{"compound": "amorphous In-Zn oxide (In:Zn = 5:1)", "system": "In atom (bonded to 5 O; 3.98 Å from the defect) at an O vacancy (charge 0; the missing O was bonded to 3 In; nearest metals In at 1.9 Å, In at 2.5 Å, In at 2.5 Å, In at 3.1 Å and In at 3.3 Å)", "method": "LAK on r2SCAN geometries", "remark": "such values missed their lab check, which had only other elements; a learned potential made the glass; it may ionize in a larger cell", "quadrupole coupling C_Q of ¹¹⁵In [MHz]": 117}
{"compound": "hydroxylated monoclinic ZrO2(-111) with 4.5 bridging OH nm⁻²", "system": "reaction [C5H13O2Si]* + Ru(tmm)(CO)3 → [C5H13O2Si]Ru(tmm)(CO)2* + CO (Ru(tmm)(CO)3 = tricarbonyl(trimethylenemethane)ruthenium) at a full inhibitor layer of trimethoxy(propyl)silane (bound by Si(nPr)(OMe)3 + H* → SiC5H13O2* + CH4O; 2.3 per nm²), at a gas pressure of 10 Pa, in a 1.33 nm² simulation cell", "method": "transition-state theory on rev-vdW-DF2//r2SCAN+rVV10", "remark": "not checked against measurements; from a constrained structure, not a true saddle; the final products' energy is unknown; with estimated vibrations", "log10 of the net rate per site in s⁻¹, ignoring competing reactions (150 °C)": -52.4, "log10 of the net rate per site in s⁻¹, ignoring competing reactions (250 °C)": -42.4, "log10 of the net rate per site in s⁻¹, ignoring competing reactions (350 °C)": -35.7}
{"compound": "Bi at the coincidence-site-lattice interface Cu(111)/bcc Ta(110)", "system": "1 solute per 0.78 nm², 14:10 surface unit cell match, twist angle 10.2°, Ta strain 3.1% and -2.7%", "method": "DFT-PBEsol", "remark": "not checked against measurements; an idealized interface, with no sites tried inside the Ta", "segregation energy from a substitutional site in bulk Cu (negative if bound) (most stable site) [eV]": -0.60}
{"compound": "(3-aminopropyl)triethoxysilane adsorbed on bare W(110)", "system": "coverage 0.67 per nm², intact", "method": "rev-vdW-DF2", "shortest bond from adsorbate O to surface W [Å]": 2.24}
{"compound": "wurtzite GaN alloyed with Mg and Ge at 16.7% and 16.7% of the cation sites, respectively", "system": "no applied stress, one SQS realization with cell contents Ga32Mg8Ge8N48", "method": "r2SCAN+rVV10", "effective coordination number of N": 3.9, "mean bond length of N [Å]": 1.941}
{"compound": "HfZrO4", "space_group": "P-1", "system": "C on O's site, an ordered alloy, on the 2i site with 1 Hf + 2 Zr + 1 O neighbours at a mean 2.20 Å", "method": "DD-RSH-CAM", "emission width at 300 K (electron capture at charge +4) [eV]": 0.85}
{"compound": "Ne–Br pair (neutral atoms, isolated)", "system": "ΔE = E_pair − ΣE_atom, lowest electronic state identified", "method": "scalar-relativistic Hartree-Fock", "remark": "not checked against measurements", "interaction energy (1 Å apart) [eV]": 56.84, "interaction energy (1.1 Å apart) [eV]": 37.04, "interaction energy (1.2 Å apart) [eV]": 25.19, "interaction energy (1.3 Å apart) [eV]": 17.73, "interaction energy (1.4 Å apart) [eV]": 12.71, "interaction energy (1.5 Å apart) [eV]": 9.152}
{"compound": "Si(111), with one Br on each top Si atom", "system": "etch step (*Si)3SiBr + H(g) → Si-H-Si, with the radical bridging the two atoms whose bond has parted (H• breaking the Si-Si back bond), 1.15 nm² cell", "method": "r2SCAN+rVV10", "remark": "its electronic state is in doubt", "length of the new Si-H bond in the product [Å]": 1.60}
{"compound": "In in place of one Rh atom in the top plane of the Rh(111) surface", "method": "r2SCAN+rVV10 on rescaled rev-vdW-DF2 geometries", "remark": "the same calculation in rev-vdW-DF2 missed its lab check on pure metals; the slab may have a lower magnetic state", "substitution energy (In taken from gaseous InH3 minus 3/2 H2, Rh returned to solid Rh) [eV]": -3.83, "segregation energy (from the like site 4.3 Å deep, negative if this site is favored) [eV]": -1.55}
{"compound": "Zr2Ni3Si4", "space_group": "Cmce", "system": "r2SCAN structure, axes a < c < b", "method": "hybrid DFT (HSE06)", "ballistic conductance per area (across the (001) plane) [×10¹⁵ S/m²]": 0.394, "ballistic conductance per area (across the (100) plane) [×10¹⁵ S/m²]": 0.436, "ballistic conductance per area (across the (010) plane) [×10¹⁵ S/m²]": 0.235, "ballistic conductance per area (across the (110) plane) [×10¹⁵ S/m²]": 0.426, "ballistic conductance per area (across the (101) plane) [×10¹⁵ S/m²]": 0.424, "ballistic conductance per area (across the (011) plane) [×10¹⁵ S/m²]": 0.372}
{"compound": "antiferrodistortive strontium titanate", "system": "Mg-for-Ti substitution, charge -1, spin 1/2, about C1 symmetry, nucleus: O with 2 Ti at 1.98 to 2.11 Å and 3 Sr at 2.68 to 2.79 Å, 2.38 Å from the atom with the most spin", "method": "r2SCAN on HSE06 geometries", "remark": "this charge is never the stable one; some of the distortion may be the host's own; in a test radical the isotropic part was over 25% off the all-electron value", "isotropic ¹⁷O hyperfine coupling a [MHz]": -60.0, "axial ¹⁷O hyperfine coupling b (A∥ = a + 2b) [MHz]": -62.7}
{"compound": "non-crystalline InGaZnO4 formed by cooling at 270 kelvin per picosecond", "system": "O atom (bonded to 2 Ga and 1 Zn; 3.95 Å from the defect) at an O vacancy holding two H (charge +2; as one H on metal and a hydroxyl; the missing O was bonded to 1 In, 1 Ga and 2 Zn; nearest metals Ga at 1.8 Å, In at 2.1 Å, Zn at 2.4 Å, Zn at 2.5 Å and In at 3.5 Å)", "method": "DFT (r2SCAN)", "remark": "such values missed their lab check; a learned potential made the glass", "quadrupole coupling C_Q of ¹⁷O [MHz]": -3.80, "field-gradient asymmetry η": 0.68}
{"compound": "gaseous PFCl2", "system": "name: dichlorofluorophosphine", "method": "ωB97M-V//ωB97X-D3(BJ)", "Cl 3p share of the orbital emptied by vertical ionization [%]": 45, "P 3p share of the orbital emptied by vertical ionization [%]": 26, "P 3s share of the orbital emptied by vertical ionization [%]": 20, "F 2p share of the orbital emptied by vertical ionization [%]": 7, "root-mean-square radius of the orbital emptied by vertical ionization [Å]": 1.8}
{"compound": "bare CoSi2(111), ending in a Si-Co-Si trilayer", "system": "surface Co atom (bonded to 7 Si, and to As of the adsorbate; 0.4 Å below the adsorbate-free surface's top heavy atom) beside intact adsorbed AsH3, coverage 0.91 per nm²", "method": "r2SCAN on r2SCAN+rVV10 geometries", "Bader charge of Co (ground state) [e]": -0.81, "Bader charge of Co (with the core hole, counting its charge) [e]": -0.57}
{"compound": "aqueous complexation reaction [Ga(H2O)6]³⁺ + C2H4NO2⁻ = [Ga(C2H4NO2)(H2O)4]²⁺ + 2 H2O", "system": "ligand, in any protonation state: glycinate", "method": "PBE0-D3(BJ)/SMD//B3LYP-D4 with no outer waters", "remark": "the same calculation in ωB97M-V/SMD missed its lab check; the method's mean absolute error on like measurements is 8.8 log units", "log10 of the binding constant at 25 °C": 22.8}
{"compound": "a-C:H (36 at.% H, C96H54)", "system": "reaction C=C + H2O → C(OH)-CH of one molecule with one C=C bond, at one 1.35 Å bond picked for a low transition state, with the attacked C bonded to 3 C, and the double bond's other C to 3 C at angles of 109° and 115° to the bond", "method": "transition-state theory on r2SCAN+rVV10", "remark": "not checked against measurements; the glass is a bond-switching model; may be several orders of magnitude too high; no tunnelling or back reaction", "log10 of the rate constant in s⁻¹ (once the molecule is beside the bond, 25 °C)": -17.4, "log10 of the rate per bond in s⁻¹ (in equilibrium with the gas at 1 bar, 25 °C)": -21.9}